Within DFT (PBE), neutral magnesium on the zinc site in ZnCd2MgTe4 (space group I-4) (32-atom cell) is found to have a calculated largest energy gap near the Fermi level of 1.191 eV and a calculated energy gap between occupied and unoccupied states of 1.191 eV.
InAlAsBi(11-20) (space group R3m) (6.7 Å film) was studied in r2SCAN meta-GGA, where its average distance from each atom to its closest neighbor equals 2.567 Å, its film thickness (nucleus to nucleus) equals 5.090 Å and its shortest nearest-neighbor distance equals 2.413 Å.